Calculations on the vacancy-nitrogen pair (V<sub>Al</sub>–N<sub>i</sub>) in Al<sub>3</sub>Pd<sub>2</sub> [P-3m1, No. 164] (vacancy on the 2d Al site, in a hole beside the vacant site) with PBEsol (remark: not checked against measurements; a lower pair with a displaced host atom isn't counted; only metastable, as the same atoms are lower as a pair) yield a formation energy relative to that of N's most stable site (extreme Pd-rich limit, where a native defect costs no energy) of 2.20 eV, a formation energy relative to that of N's most stable site (extreme Al-rich limit, where a native defect costs no energy) of 3.38 eV and a formation energy relative to that of N's most stable site (chemical potentials midway between their two extremes) of 2.62 eV.
Calculations on the vacancy-nitrogen pair (V<sub>Al</sub>–N<sub>i</sub>) in NiAl<sub>3</sub> [Pnma, No. 62] (vacancy on the 4c Al site) with r2SCAN (remark: not checked against measurements; a lower pair with a displaced host atom isn't counted; a host atom left its site as it relaxed) yield a formation energy relative to that of N's most stable site (extreme Al-rich limit, where a native defect costs no energy) of 2.60 eV, a formation energy relative to that of N's most stable site (extreme Ni-rich limit, where a native defect costs no energy) of 1.14 eV and a formation energy relative to that of N's most stable site (chemical potentials midway between their two extremes) of 1.47 eV.
Calculations on the vacancy-nitrogen pair (V<sub>La</sub>–N<sub>i</sub>) in LaAl<sub>2</sub> [Fd-3m, No. 227] with PBEsol (remark: not checked against measurements) yield a formation energy relative to that of N's most stable site (extreme Al-rich limit, where a native defect costs no energy) of 0.53 eV, a formation energy relative to that of N's most stable site (extreme La-rich limit, where a native defect costs no energy) of 2.92 eV and a formation energy relative to that of N's most stable site (chemical potentials midway between their two extremes) of 1.73 eV.
With RPBE, we obtain for the vacancy-nitrogen pair (V<sub>Al</sub>–N<sub>i</sub>) in ReAl<sub>6</sub> [Cmcm, No. 63] (vacancy on the 8g Al site, in a hole beside the vacant site) (remark: not checked against measurements) a formation energy relative to that of N's most stable site (extreme Al-rich limit, where a native defect costs no energy) of 2.24 eV, a formation energy relative to that of N's most stable site (extreme Re-rich limit, where a native defect costs no energy) of 1.66 eV and a formation energy relative to that of N's most stable site (chemical potentials midway between their two extremes) of 1.87 eV.